Computed values

crystal  space group  functional  ΔHf [eV atom⁻¹]
manganese(II) orthogermanate (Mn2GeO4)  #70  r2SCAN+U  -1.98